First-principles data

| compound | symmetry | case | theory | result |
|---|---|---|---|---|
| TaNb2Ge6 | C222, orthorhombic | Bi-for-Ge substitution (next to 5 Ge, 2 Nb and 3 Ta), 16.7% Bi-doped | HSE06 | density of states within about 0.4 eV of the Fermi energy 0.284 states/eV per atom |
| RuNi4Al5 | P4/mmm, tetragonal | Cd-for-Al substitution (site 3 of 3), on 1 of 20 sublattice sites | r2SCAN | substitution energy 1.8 eV |
| HfZrNb2N4 | P-1 | S substituting for N (next to 1 Hf, 3 Nb and 2 Zr), 1 in 16 | r2SCAN | density of states within about 0.4 eV of the Fermi energy 0.251 states/eV per atom |
| Na2ScSbSe3S | Pm, monoclinic | - | PBEsol | polycrystalline longitudinal elastic wave velocity vl 4.334 km/s; speed of sound (shear waves, polycrystal) 2.521 km/s; Debye characteristic temperature from elastic data 291.7 K |
| Ti4TaRu | C2/m, monoclinic | (110) surface plane, slab thickness = 11.6 Å | PBEsol | work function 3.5 eV |
| BaSrPBr | R3m, rhombohedral | (11-20) surface plane, slab thickness = 9.0 Å | PBEsol | γ_surf 0.6 J m⁻² |
| Ag2CdSiSeTe3 | Cm, monoclinic | neutral Si vacancy, 32 atoms/cell | HSE06 | calculated largest eigenvalue gap in the neighborhood of the Fermi level 0.830 eV; calculated energy of the lowest unoccupied state relative to the highest occupied state 0.000 eV |
| In2Al3P5 | R3m, rhombohedral | (11-20) surface plane, slab thickness = 6.0 Å | HSEsol | VBM depth below vacuum 6.0 eV |